Simulation summary

gaseous ZrMe(OMe)3 was studied in PBE0-D3(BJ), where its r(Zr-C) between the central atom and the ligand equals 2.242 Å, its r(Zr-O) between the central atom and the ligand equals 1.920 Å, its q(Zr) of the central atom, IAO equals 1.56 e and its Q_Bader of the central Zr equals 2.53 e.
A Ga atom (neighbours O at 1.85, 1.90 and 1.92 Å; H at 1.57 Å; nearest metal Ga at 2.94 Å; 1.57 Å from the defect) at an O vacancy holding one H (charge 0; as H on metal; the missing O was bonded to 1 Ga and 3 Zn; nearest metals Ga at 1.9 Å, Zn at 2.4 Å, Zn at 2.6 Å, Ga at 2.8 Å and Zn at 2.9 Å) in amorphous oxide of Ga and Zn in the atomic ratio 1:1 was studied in r2SCAN (remark: a learned potential made the glass; this form is never the stable one in HSE06), where its s-orbital spin population in the atom's PAW sphere equals 0.003 electrons, its p-orbital spin population in the atom's PAW sphere equals 0.006 electrons and its d-projected spin population within the atomic PAW sphere equals 0.000 electrons.
Interstitial N in alpha-quartz SiO2 [P3221] (charge -2, spin 1/2, about C1 symmetry, nucleus: O with 2 Si at 1.59 to 1.62 Å, 3.1 Å from the atom with the most spin) was studied in HSE06 (remark: this charge is never the stable one), where its ¹⁷O principal hyperfine coupling constant (smallest in magnitude) equals -2.31 MHz, its ¹⁷O A-tensor eigenvalue of intermediate magnitude equals -2.37 MHz, its oxygen-17 hyperfine interaction tensor eigenvalue farthest from zero equals -4.58 MHz and its A_iso^core(¹⁷O) equals 0.33 MHz.
the gas-phase dissociative ionization e⁻ + Zr(NMe2)(OH)2 → Zr(OH)2⁺ + NMe2 + 2 e⁻ was studied in PBE0-D3(BJ)//ωB97X-D3(BJ) (remark: not checked against measurements), where its thermodynamic energy threshold E_thr at 0 K equals 10.04 eV.
an isolated pair of neutral Cl and Os atoms (lowest electronic state found, relative to the separate atoms) was studied in scalar-relativistic CCSD(T) (remark: not checked against measurements; lacks spin-orbit coupling, which matters here), where its E_int at R = 1 Å equals 130.6 eV, its E_int at R = 1.1 Å equals 81.19 eV, its E_int at R = 1.2 Å equals 50.07 eV, its E_int at R = 1.3 Å equals 30.54 eV, its E_int at R = 1.4 Å equals 18.09 eV and its E_int at R = 1.5 Å equals 10.04 eV.
Within PBEsol ΔSCF on r2SCAN+rVV10 geometries, a surface Al atom (bonded to 6 Ru and 4 Al, and to W of the adsorbate; 0.1 Å below the adsorbate-free surface's top heavy atom; one of 2 alike) beside reacted WCl6 (split into Cl4W (on Al and Ru) and 2 × Cl (on Al and Ru)) on bare RuAl(110) (coverage 1.00 per nm²) (remark: its lab check passed, but had no case like this; other products may be lower) is found to have a ΔBE(Al 2p3/2) vs. the substrate peak of 0.38 eV.
Within rev-vdW-DF2, the (111) facet of Al₃Sc, Al/Sc-terminated, with adsorbed CH₃CH(CH₂)CH₃ (A = 1.16 nm²) (remark: not checked against measurements; the surface itself rearranges; a forced packing, past saturation) is found to have an integral formation energy per adsorbate at 6.0 nm⁻², CH₄(g)/H₂(g) references of 2.99 eV.
a free-standing (100) film of 6 cation layers cut from monoclinic (P21/c) ZrO2 (with 4 H2O taken up on each face per 28 Å² cell) was studied in PBEsol on r2SCAN+rVV10 geometries (remark: not checked against measurements; some molecules are loosely bound and turn easily; sensitive to the arrangement of H), where its absolute difference in E_vac between the top and bottom surfaces equals 0.09 eV.
the gas-phase dissociative electron attachment e⁻ + HCNH → HCN + H⁻ (parent molecule: iminomethyl radical) was studied in r2SCAN-D4//ωB97X-D3(BJ) (remark: not checked against measurements), where its thermodynamic energy threshold E_thr at 0 K equals 0.33 eV.
Within rev-vdW-DF2//r2SCAN+rVV10, the reaction Hf(NMe2)* + 3 Cl* → Hf vacancy + HfCl3(NMe2)(g) at a top Hf atom (originally bonded to 4 O and 3 Cl) on chlorinated monoclinic HfO₂(1̄11) surface at a Cl coverage of 9.2 nm⁻² (cell area 1.31 nm²) (remark: not checked against measurements; includes the strain of a crowded layer; may include a rearrangement of the surface) is found to have a desorption energy (E_des) of the etch product of 1.35 eV.
An ordered monolayer of the carboxylic acid C9H18O2 (R-COOH → RCOO* + ½ H2, R = octyl) on clean Ru(0001) (4.54 molecules/nm², 2 per cell) was studied in rev-vdW-DF2 (remark: this kind of calculation missed its lab check), where its film thickness from the topmost atom of the uncoated substrate to the topmost atom of the monolayer, ignoring hydrogen equals 10.7 Å.
polar o-HfO₂ with 6.25% of the cations replaced by Ce ((001) epitaxial film, +3% biaxial strain, alloy modeled by one Hf₃₀Ce₂O₆₄ SQS) was studied in r2SCAN+rVV10, where its average transverse effective charge Z*T of Ce equals 5.42 e, its average transverse effective charge Z*T of Hf equals 5.23 e and its average transverse effective charge Z*T of O equals -2.62 e.